Computed values

Q: What does r2SCAN+rVV10 give for Nb3O7 [P21/m]?
A: The V/N is 12.7 A^3/atom.

Q: What does DFT (r2SCAN) give for Ba6 O18 Sc2 Te3 [Immm, orthorhombic]?
A: The V/N is 14.5 A^3/atom.

Task: estimate the DFT (r2SCAN) result for Ba2ScZr2N3 [P4/nmm].
Answer: V/N 27.0 A^3/atom

Q: What does DFT (r2SCAN) give for C4 Cs2 N4 Pt1 [I4/mcm, tetragonal]?
A: The V/N is 22.4 A^3/atom.